Relaxed structures from a DFT study of Ti(CH3CH(CH3)O)4 adsorbed on Si-terminated C54-TiSi2(111) precovered with 4.4 I per nm²

They can include metastable forms and reference structures, such as a clean host or a free molecule. Learned potentials proposed many of the starting structures, and made any amorphous part.

A slab (C12H28I8O4Si64Ti33), relaxed in rev-vdW-DF2 with the first 40 atoms held:
149
Lattice="13.9682 0 0 -5.9337 13.0041 0 0 0 30" pbc="T T F"
Si 10.981 0.555 6
Si 1.509 2.181 6
Si 6.006 3.806 6
Si 10.502 5.432 6
Si 1.03 7.057 6
Si 5.526 8.683 6
Si -3.946 10.308 6
Si 0.551 11.934 6
Si 8.08 1.548 6.934
Si -1.392 3.174 6.934
Si 3.104 4.799 6.934
Si 7.601 6.425 6.934
Si -1.871 8.05 6.934
Si 2.625 9.676 6.934
Si 7.122 11.301 6.934
Si -2.35 12.927 6.934
Ti 13.449 0.798 7.256
Ti 3.977 2.423 7.256
Ti 8.473 4.049 7.256
Ti -0.999 5.674 7.256
Ti 3.498 7.3 7.256
Ti 7.994 8.925 7.256
Ti -1.478 10.551 7.256
Ti 3.019 12.176 7.256
Ti 6.051 0.165 8.19
Ti 10.548 1.791 8.19
Ti 1.076 3.416 8.19
Ti 5.572 5.042 8.19
Ti 10.068 6.667 8.19
Ti 0.597 8.293 8.19
Ti 5.093 9.918 8.19
Ti -4.379 11.544 8.19
Si 1.948 1.04 8.512
Si 6.445 2.666 8.512
Si 10.941 4.291 8.512
Si 1.469 5.917 8.512
Si 5.965 7.542 8.512
Si -3.506 9.168 8.512
Si 0.99 10.793 8.512
Si 5.486 12.419 8.512
Si 8.486 0.486 9.437
Si 12.991 2.112 9.443
Si 3.491 3.741 9.442
Si 7.99 5.344 9.441
Si 3.016 8.612 9.445
Si -1.934 11.868 9.449
Si -1.462 6.982 9.464
Si 7.533 10.224 9.458
Si 4.326 1.334 9.742
Si 8.831 2.943 9.742
Si -0.643 4.567 9.736
Si 3.85 6.202 9.736
Si 8.35 7.814 9.724
Si -1.127 9.457 9.73
Si 3.362 11.088 9.729
Si 7.854 12.712 9.734
Si 10.911 0.66 10.517
Si 1.434 2.283 10.509
Si 5.917 3.904 10.498
Si 10.435 5.561 10.519
Si 0.948 7.149 10.48
Si 5.451 8.783 10.492
Si -3.998 10.418 10.479
Si 0.479 12.02 10.488
Ti 6.792 1.506 11.146
Ti 11.276 3.153 11.12
Ti 1.813 4.769 11.14
Ti 6.315 6.39 11.132
Ti -3.164 8.044 11.122
Ti 5.84 11.263 11.127
Ti -3.63 12.892 11.136
Ti 1.348 9.628 11.153
Ti -1.532 10.683 11.937
Ti 13.377 0.911 11.973
Ti 3.915 2.529 11.98
Ti 8.434 4.152 11.983
Ti -1.055 5.803 11.954
Ti 3.475 7.398 11.974
Ti 7.97 9.015 11.956
Ti 2.966 12.269 11.975
Si 9.177 1.797 12.215
Si -0.329 3.454 12.215
Si 8.774 6.665 12.187
Si 4.222 5.047 12.324
Si 3.766 9.921 12.313
Si 8.176 11.561 12.328
Si 4.626 0.188 12.364
Si -0.839 8.341 12.355
Si 1.111 7.062 12.809
Si -3.853 10.258 12.812
Si 0.629 11.908 12.822
Si 11.06 0.483 12.866
Si 1.565 2.185 12.852
Si 6.088 3.664 12.855
Si 10.597 5.231 12.881
Si 5.647 8.548 12.85
I 4.245 1.345 14.799
I 3.714 6.315 14.771
I -1.176 9.621 14.771
I 3.41 11.133 14.767
I 7.946 12.774 14.761
I 7.714 3.908 14.926
I -1.712 5.387 14.871
I 7.406 8.568 14.896
H 9.787 1.18 15.712
H 10.764 2.641 16.009
H 1.154 4.663 16.205
H -0.335 2.661 16.255
C 10.477 1.661 16.423
H 2.104 3.163 16.371
H 11.379 1.034 16.51
H 9.464 6.529 16.503
C 1.373 3.816 16.872
C 0.102 3.044 17.201
H -2.512 7.713 17.43
C 9.719 6.421 17.578
H 1.06 1.155 17.671
H 8.897 2.437 17.667
O 10.508 5.247 17.694
H 2.76 12.96 17.744
C 9.808 1.816 17.786
O -0.843 3.939 17.776
H 1.83 4.212 17.793
H 9.949 8.563 17.861
H 7.88 5.367 18.042
C -3.441 7.638 18.014
C 0.36 1.867 18.135
H 7.778 7.135 18.243
C 9.418 0.475 18.392
H -0.577 1.34 18.365
C 8.43 6.259 18.376
H 4.374 12.84 18.504
Ti 11.534 4.096 18.645
O 10.679 2.494 18.69
H 0.802 2.221 19.08
H -3.182 7.561 19.082
H 8.964 0.617 19.382
H 8.659 6.149 19.447
H -0.844 6.282 20.249
O 11.822 4.679 20.338
H 0.458 4.209 20.682
C -1.22 5.546 20.99
C -0.043 4.73 21.51
H -2.803 6.855 21.692
H 0.692 5.38 22.006
C -1.95 6.293 22.099
H -0.396 3.98 22.234
H -1.274 7.001 22.601
H -2.331 5.58 22.845

A slab (C12H28I8O4Si64Ti33), relaxed in rev-vdW-DF2 with the first 40 atoms held:
149
Lattice="13.9682 0 0 -5.9337 13.0041 0 0 0 30" pbc="T T F"
Si 10.981 0.555 6
Si 1.509 2.181 6
Si 6.006 3.806 6
Si 10.502 5.432 6
Si 1.03 7.057 6
Si 5.526 8.683 6
Si -3.946 10.308 6
Si 0.551 11.934 6
Si 8.08 1.548 6.934
Si -1.392 3.174 6.934
Si 3.104 4.799 6.934
Si 7.601 6.425 6.934
Si -1.871 8.05 6.934
Si 2.625 9.676 6.934
Si 7.122 11.301 6.934
Si -2.35 12.927 6.934
Ti 13.449 0.798 7.256
Ti 3.977 2.423 7.256
Ti 8.473 4.049 7.256
Ti -0.999 5.674 7.256
Ti 3.498 7.3 7.256
Ti 7.994 8.925 7.256
Ti -1.478 10.551 7.256
Ti 3.019 12.176 7.256
Ti 6.051 0.165 8.19
Ti 10.548 1.791 8.19
Ti 1.076 3.416 8.19
Ti 5.572 5.042 8.19
Ti 10.068 6.667 8.19
Ti 0.597 8.293 8.19
Ti 5.093 9.918 8.19
Ti -4.379 11.544 8.19
Si 1.948 1.04 8.512
Si 6.445 2.666 8.512
Si 10.941 4.291 8.512
Si 1.469 5.917 8.512
Si 5.965 7.542 8.512
Si -3.506 9.168 8.512
Si 0.99 10.793 8.512
Si 5.486 12.419 8.512
Si 12.993 2.093 9.438
Si 7.973 5.359 9.437
Si -1.468 6.972 9.446
Si 3.053 8.6 9.444
Si 7.536 10.233 9.448
Si -1.955 11.86 9.42
Si 8.479 0.472 9.457
Si 3.534 3.708 9.451
Si 4.336 1.305 9.723
Si 8.809 2.962 9.741
Si -0.643 4.547 9.726
Si 3.86 6.177 9.745
Si 8.348 7.823 9.723
Si -1.144 9.457 9.723
Si 3.381 11.062 9.722
Si 7.882 12.689 9.726
Si 10.945 0.654 10.504
Si 10.44 5.535 10.505
Si 1.01 7.186 10.508
Si -4.004 10.425 10.541
Si 0.451 12.049 10.492
Si 1.433 2.269 10.55
Si 5.938 3.891 10.605
Si 5.46 8.757 10.591
Ti 11.307 3.13 11.121
Ti 1.82 4.769 11.095
Ti -3.136 8.009 11.115
Ti 1.345 9.669 11.086
Ti 5.855 11.257 11.143
Ti -3.624 12.896 11.11
Ti 6.805 1.494 11.162
Ti 6.321 6.369 11.186
Ti 3.934 2.548 11.897
Ti 13.413 0.885 11.963
Ti 8.33 4.077 12.042
Ti -1.069 5.727 11.973
Ti 3.444 7.428 11.982
Ti 7.909 8.985 11.99
Ti -1.541 10.604 12.009
Ti 2.991 12.249 11.973
Si 4.718 0.192 12.234
Si -0.247 3.385 12.183
Si 4.212 5.049 12.195
Si 8.764 6.624 12.156
Si -0.692 8.236 12.229
Si 3.767 9.904 12.151
Si 8.319 11.521 12.189
Si 9.262 1.746 12.253
Si 1.106 6.678 12.833
Si 0.633 11.832 12.839
Si 11.114 0.299 12.869
Si 1.675 2.087 12.915
Si 10.557 5.214 12.863
Si -3.849 10.13 12.948
Si 5.996 3.84 13.209
Si 5.631 8.798 13.152
I 8.918 2.792 14.743
I -0.951 9.368 14.72
H 2.688 0.197 14.822
H 5.632 6.14 14.819
I 12.788 0.539 14.935
I -1.674 5.362 14.909
I 2.533 7.328 14.851
I 9.051 8.703 14.879
I 2.377 11.842 14.868
O 5.711 4.082 15.064
H 8.045 5.624 15.13
H -1.046 12.096 15.178
C 5.93 5.456 15.633
O 5.088 1.039 15.698
I 5.418 9.472 15.691
C -2.96 12.833 15.818
H -3.39 11.826 15.945
C 7.381 5.669 16.003
C -1.448 12.766 15.957
H 1.476 4.246 16.075
Ti 5.192 2.674 16.385
H 0.978 2.583 16.486
H 7.473 6.67 16.451
H 2.537 0.495 16.576
H 3.982 5.45 16.606
H 7.71 4.925 16.743
C 5.029 5.673 16.836
C 1.258 3.561 16.907
O 3.579 2.994 17.05
H 5.097 6.735 17.115
C -1.002 12.258 17.321
H 0.094 12.196 17.369
H 0.396 3.957 17.464
H -1.414 11.253 17.498
H 8.731 1.454 17.619
O 6.407 2.726 17.683
H 5.359 5.076 17.701
C 2.466 3.425 17.824
H -1.362 12.929 18.118
H 2.726 4.421 18.235
H 7.595 0.422 18.526
C 8.183 1.35 18.565
H 1.961 1.463 18.6
C 7.27 2.548 18.796
H 7.888 3.466 18.859
C 2.239 2.458 18.979
H 8.912 1.266 19.384
H 3.146 2.362 19.591
H 1.423 2.823 19.62
H 5.81 1.516 20.017
C 6.436 2.421 20.065
H 5.781 3.295 20.19
H 7.088 2.346 20.946

A slab (C12H28I8O4Si64Ti33), relaxed in rev-vdW-DF2 with the first 40 atoms held:
149
Lattice="13.9682 0 0 -5.9337 13.0041 0 0 0 30" pbc="T T F"
Si 10.981 0.555 6
Si 1.509 2.181 6
Si 6.006 3.806 6
Si 10.502 5.432 6
Si 1.03 7.057 6
Si 5.526 8.683 6
Si -3.946 10.308 6
Si 0.551 11.934 6
Si 8.08 1.548 6.934
Si -1.392 3.174 6.934
Si 3.104 4.799 6.934
Si 7.601 6.425 6.934
Si -1.871 8.05 6.934
Si 2.625 9.676 6.934
Si 7.122 11.301 6.934
Si -2.35 12.927 6.934
Ti 13.449 0.798 7.256
Ti 3.977 2.423 7.256
Ti 8.473 4.049 7.256
Ti -0.999 5.674 7.256
Ti 3.498 7.3 7.256
Ti 7.994 8.925 7.256
Ti -1.478 10.551 7.256
Ti 3.019 12.176 7.256
Ti 6.051 0.165 8.19
Ti 10.548 1.791 8.19
Ti 1.076 3.416 8.19
Ti 5.572 5.042 8.19
Ti 10.068 6.667 8.19
Ti 0.597 8.293 8.19
Ti 5.093 9.918 8.19
Ti -4.379 11.544 8.19
Si 1.948 1.04 8.512
Si 6.445 2.666 8.512
Si 10.941 4.291 8.512
Si 1.469 5.917 8.512
Si 5.965 7.542 8.512
Si -3.506 9.168 8.512
Si 0.99 10.793 8.512
Si 5.486 12.419 8.512
Si 12.951 2.108 9.435
Si 3.507 3.72 9.431
Si -1.46 6.968 9.449
Si -1.921 11.867 9.421
Si 8.494 0.452 9.459
Si 8.018 5.354 9.455
Si 3.032 8.572 9.452
Si 7.539 10.222 9.48
Si 4.34 1.316 9.729
Si 8.831 2.926 9.736
Si -0.627 4.56 9.697
Si 3.857 6.174 9.743
Si 8.357 7.818 9.732
Si -1.119 9.454 9.732
Si 7.842 12.709 9.718
Si 3.397 11.032 9.769
Si 1.444 2.298 10.485
Si 5.937 3.955 10.511
Si 5.378 8.774 10.471
Si -3.944 10.414 10.51
Si 10.909 0.634 10.598
Si 10.44 5.518 10.563
Si 0.999 7.15 10.589
Si 0.499 12.006 10.634
Ti 6.772 1.534 11.097
Ti 1.843 4.755 11.134
Ti 6.332 6.415 11.142
Ti -3.116 8.012 11.126
Ti 1.394 9.633 11.092
Ti -3.613 12.898 11.094
Ti 11.299 3.129 11.201
Ti 5.825 11.236 11.192
Ti -1.044 5.736 11.868
Ti 3.343 7.414 11.928
Ti 2.931 12.265 11.898
Ti 13.315 0.838 11.988
Ti 3.916 2.526 11.983
Ti 8.438 4.162 11.978
Ti 7.929 8.988 12.014
Ti -1.482 10.596 12.01
Si -0.219 3.374 12.128
Si 4.738 0.126 12.16
Si 9.169 1.775 12.168
Si 8.815 6.654 12.177
Si -0.621 8.178 12.231
Si 8.299 11.516 12.196
Si 4.271 5.086 12.25
Si 1.568 1.957 12.828
Si 5.513 8.701 12.754
Si 6.074 3.591 12.852
Si 3.402 9.893 12.884
Si -3.815 10.1 12.903
Si 10.665 5.393 13.089
Si 11.004 0.66 13.17
Si 1.171 6.579 13.163
Si 0.758 12.37 13.229
H -0.718 4.471 14.501
I -0.763 9.597 14.616
H 5.68 10.769 14.618
O 3.089 9.712 14.701
I -5.784 12.8 14.685
I 7.718 3.805 14.818
I 3.426 2.22 14.865
O 1.316 6.289 14.925
I 8.691 8.936 14.872
H 0.787 3.597 14.959
H 6.265 6.933 15.057
H 3.429 11.717 15.067
C -0.022 4.246 15.321
Ti 2.364 7.958 15.437
C 5.212 10.599 15.598
C 3.71 10.773 15.566
I 6.505 0.089 15.711
I 10.758 1.421 15.664
I 10.76 5.758 15.689
C 0.548 5.495 15.938
H 5.471 9.589 15.942
O 3.827 7.186 16.021
H -0.599 3.694 16.078
H 4.664 5.331 16.135
C 6.191 6.866 16.152
H -0.261 6.166 16.267
H 5.646 11.33 16.295
H 6.995 6.207 16.508
C 4.839 6.332 16.576
H 6.352 7.863 16.586
H 2.291 4.486 16.716
O 1.353 8.328 16.856
H 2.046 10.77 16.964
C 3.14 10.756 16.965
C 1.479 5.134 17.079
H -1.228 9.06 17.459
H 3.507 9.886 17.53
H 3.491 11.667 17.472
H 1.913 6.017 17.556
H 0.908 4.576 17.837
H -0.072 10.316 17.984
C 4.731 6.266 18.093
C 0.695 8.283 18.13
H 0.261 7.27 18.216
C -0.44 9.299 18.184
H 3.773 5.854 18.43
H 5.532 5.619 18.478
H 4.866 7.27 18.526
H 2.558 7.809 19.154
H -0.886 9.284 19.19
C 1.698 8.483 19.26
H 2.062 9.519 19.286
H 1.209 8.268 20.221

A slab (C12H28I8O4Si64Ti33), relaxed in rev-vdW-DF2 with the first 40 atoms held:
149
Lattice="13.9682 0 0 -5.9337 13.0041 0 0 0 30" pbc="T T F"
Si 10.981 0.555 6
Si 1.509 2.181 6
Si 6.006 3.806 6
Si 10.502 5.432 6
Si 1.03 7.057 6
Si 5.526 8.683 6
Si -3.946 10.308 6
Si 0.551 11.934 6
Si 8.08 1.548 6.934
Si -1.392 3.174 6.934
Si 3.104 4.799 6.934
Si 7.601 6.425 6.934
Si -1.871 8.05 6.934
Si 2.625 9.676 6.934
Si 7.122 11.301 6.934
Si -2.35 12.927 6.934
Ti 13.449 0.798 7.256
Ti 3.977 2.423 7.256
Ti 8.473 4.049 7.256
Ti -0.999 5.674 7.256
Ti 3.498 7.3 7.256
Ti 7.994 8.925 7.256
Ti -1.478 10.551 7.256
Ti 3.019 12.176 7.256
Ti 6.051 0.165 8.19
Ti 10.548 1.791 8.19
Ti 1.076 3.416 8.19
Ti 5.572 5.042 8.19
Ti 10.068 6.667 8.19
Ti 0.597 8.293 8.19
Ti 5.093 9.918 8.19
Ti -4.379 11.544 8.19
Si 1.948 1.04 8.512
Si 6.445 2.666 8.512
Si 10.941 4.291 8.512
Si 1.469 5.917 8.512
Si 5.965 7.542 8.512
Si -3.506 9.168 8.512
Si 0.99 10.793 8.512
Si 5.486 12.419 8.512
Si 8.475 0.47 9.439
Si 12.973 2.093 9.442
Si 3.5 3.721 9.441
Si 7.995 5.346 9.439
Si -1.475 6.971 9.44
Si 3.022 8.596 9.44
Si 7.517 10.222 9.441
Si -1.955 11.848 9.441
Si 4.334 1.31 9.737
Si 8.829 2.934 9.736
Si -0.642 4.559 9.735
Si 3.855 6.185 9.737
Si 8.351 7.81 9.738
Si -1.122 9.436 9.735
Si 3.374 11.063 9.735
Si 7.873 12.686 9.741
Si 10.907 0.678 10.525
Si 1.432 2.303 10.521
Si 5.931 3.928 10.525
Si 10.427 5.558 10.522
Si 0.952 7.179 10.52
Si 5.451 8.805 10.521
Si -4.026 10.432 10.521
Si 0.472 12.056 10.518
Ti 6.796 1.526 11.133
Ti 11.288 3.157 11.125
Ti 1.818 4.779 11.131
Ti 6.316 6.405 11.132
Ti -3.158 8.035 11.128
Ti 1.337 9.655 11.125
Ti 5.837 11.281 11.133
Ti -3.638 12.908 11.131
Ti 13.396 0.879 11.997
Ti 3.927 2.501 11.998
Ti 8.425 4.124 11.993
Ti -1.051 5.758 11.988
Ti 3.445 7.374 11.995
Ti 7.942 9.003 11.996
Ti -1.531 10.63 11.991
Ti 2.966 12.248 11.996
Si 4.752 0.148 12.192
Si 9.255 1.767 12.193
Si -0.225 3.403 12.191
Si 4.279 5.023 12.194
Si 8.775 6.649 12.195
Si -0.7 8.279 12.19
Si 3.796 9.895 12.186
Si 8.291 11.529 12.201
Si 11.066 0.321 12.894
Si 1.597 1.975 12.89
Si 6.096 3.588 12.896
Si 10.587 5.203 12.886
Si 1.115 6.841 12.889
Si 5.612 8.463 12.89
Si -3.858 10.092 12.89
Si 0.635 11.719 12.884
I 7.743 3.746 14.943
I -1.755 5.419 14.904
I -2.218 10.276 14.946
I 2.287 11.795 14.941
I 12.665 0.597 14.951
I 3.256 2.12 14.951
I 2.747 6.993 14.954
I 7.239 8.646 14.959
H 0.446 3.32 16.492
H 9.401 1.144 16.633
H 9.515 6.296 16.575
H 0.277 5.587 17.541
H -2.939 8.06 17.47
C 0.194 3.415 17.569
H 9.322 8.556 17.623
C 9.409 1.37 17.718
H 7.319 1.962 17.741
O -1.218 3.389 17.665
C 9.641 6.408 17.672
H 0.375 1.281 17.922
O 9.858 2.709 17.86
H 1.825 4.799 17.947
H 11.388 0.53 18.023
H 7.51 6.676 17.994
C 10.078 7.836 17.973
H 7.595 0.241 18.112
C 0.734 4.746 18.083
H 8.07 4.988 18.15
O 10.676 5.523 18.078
H 1.872 2.201 18.228
C 7.987 1.258 18.258
C 0.776 2.224 18.322
H 4.122 12.372 18.262
C 10.368 0.412 18.417
Ti 11.169 3.818 18.435
C 8.33 6.037 18.357
H 10.215 7.969 19.057
H 0.507 4.858 19.155
H 7.974 1.489 19.335
H 0.514 2.289 19.389
H 8.421 6.169 19.447
H 10.387 0.616 19.499
O 11.34 3.676 20.235
H 8.786 3.76 20.993
H 10.706 5.334 21.268
C 10.855 4.248 21.44
C 9.516 3.614 21.803
H 9.643 2.533 21.965
H -1.113 4.518 22.233
C 11.903 4.059 22.53
H 12.073 2.986 22.706
H 9.11 4.06 22.723
H 11.57 4.521 23.472

A slab (C12H28I8O4Si64Ti33), relaxed in rev-vdW-DF2 with the first 40 atoms held:
149
Lattice="13.9682 0 0 -5.9337 13.0041 0 0 0 30" pbc="T T F"
Si 10.981 0.555 6
Si 1.509 2.181 6
Si 6.006 3.806 6
Si 10.502 5.432 6
Si 1.03 7.057 6
Si 5.526 8.683 6
Si -3.946 10.308 6
Si 0.551 11.934 6
Si 8.08 1.548 6.934
Si -1.392 3.174 6.934
Si 3.104 4.799 6.934
Si 7.601 6.425 6.934
Si -1.871 8.05 6.934
Si 2.625 9.676 6.934
Si 7.122 11.301 6.934
Si -2.35 12.927 6.934
Ti 13.449 0.798 7.256
Ti 3.977 2.423 7.256
Ti 8.473 4.049 7.256
Ti -0.999 5.674 7.256
Ti 3.498 7.3 7.256
Ti 7.994 8.925 7.256
Ti -1.478 10.551 7.256
Ti 3.019 12.176 7.256
Ti 6.051 0.165 8.19
Ti 10.548 1.791 8.19
Ti 1.076 3.416 8.19
Ti 5.572 5.042 8.19
Ti 10.068 6.667 8.19
Ti 0.597 8.293 8.19
Ti 5.093 9.918 8.19
Ti -4.379 11.544 8.19
Si 1.948 1.04 8.512
Si 6.445 2.666 8.512
Si 10.941 4.291 8.512
Si 1.469 5.917 8.512
Si 5.965 7.542 8.512
Si -3.506 9.168 8.512
Si 0.99 10.793 8.512
Si 5.486 12.419 8.512
Si 8.497 0.473 9.44
Si 12.988 2.082 9.443
Si 3.52 3.703 9.436
Si 8.012 5.323 9.432
Si -1.476 6.97 9.441
Si -1.938 11.853 9.427
Si 3.055 8.572 9.474
Si 7.526 10.239 9.471
Si 4.339 1.308 9.721
Si 8.832 2.927 9.714
Si 8.336 7.827 9.717
Si -1.144 9.448 9.718
Si 3.358 11.08 9.713
Si 7.9 12.698 9.709
Si -0.627 4.536 9.751
Si 3.881 6.158 9.755
Si 0.962 7.161 10.497
Si -3.984 10.438 10.537
Si 0.438 12.06 10.465
Si 10.919 0.632 10.564
Si 1.453 2.306 10.572
Si 5.904 3.901 10.592
Si 10.498 5.522 10.555
Si 5.493 8.779 10.646
Ti 6.81 1.504 11.134
Ti 1.849 4.782 11.127
Ti 6.372 6.383 11.095
Ti -3.142 8.026 11.085
Ti 1.278 9.649 11.065
Ti -3.594 12.923 11.08
Ti 11.327 3.104 11.152
Ti 5.871 11.28 11.26
Ti 13.418 0.881 11.879
Ti 3.879 2.531 11.889
Ti 8.296 4.079 11.903
Ti -1.103 5.699 12.004
Ti 3.416 7.327 11.998
Ti -1.55 10.621 12.002
Ti 3.002 12.236 11.99
Si 8.815 6.564 12.105
Ti 7.895 8.934 12.056
Si 3.695 9.815 12.082
Si 9.258 1.757 12.171
Si -0.137 3.342 12.241
Si -0.742 8.243 12.218
Si 8.421 11.569 12.164
Si 4.369 4.974 12.28
Si 4.662 0.238 12.35
Si 1.048 6.75 12.847
Si 0.619 11.876 12.775
Si 10.505 5.003 12.91
Si -3.833 10.066 12.95
Si 11.136 0.577 13.082
Si 1.73 1.941 13.085
Si 6.099 3.393 13.134
Si 5.582 7.667 13.274
I 6.255 10.236 13.962
H 8.147 1.187 14.609
I 2.863 11.03 14.679
O 2.103 1.689 14.796
O 5.903 2.839 14.813
I 9.296 8.36 14.825
I -0.949 9.632 14.762
H 8.622 3.593 14.917
I -1.767 5.489 14.901
I 2.372 7.034 14.985
H -5.845 12.884 15.028
H -0.507 2.509 15.147
Ti 4.018 2.194 15.234
H 6.69 0.443 15.317
C 7.506 1.152 15.5
I 11.124 0.845 15.701
I 5.981 6.839 15.673
C 6.966 2.521 15.816
C 0.712 0.049 15.919
H 0.718 3.559 15.906
C 8.043 3.584 15.854
H -4.376 12.348 15.889
C 1.217 1.475 15.964
C 0.2 2.592 15.98
H 7.635 4.588 16.024
O 4.379 0.713 16.153
H 8.118 0.781 16.333
O 3.637 3.503 16.371
H 0.314 11.802 16.606
H 8.745 3.337 16.666
H -2.176 11.845 16.658
H 1.886 1.603 16.826
H 6.419 2.505 16.772
H -5.841 12.835 16.802
H -0.386 2.571 16.91
H 3.65 5.399 17.091
C -1.617 12.671 17.137
C 3.643 4.375 17.505
C -0.219 12.179 17.486
H 1.48 4.386 17.735
H 5.803 4.378 17.731
H 0.373 12.983 17.951
H 2.538 0.396 18.189
H -0.304 11.352 18.206
C 2.378 4.178 18.329
C 4.906 4.172 18.329
C 3.583 0.134 18.389
H 4.959 3.144 18.72
H 2.32 3.151 18.721
H 4.093 1.004 18.831
H -2.347 12.327 19.131
H 2.389 4.871 19.184
H 4.903 4.865 19.183
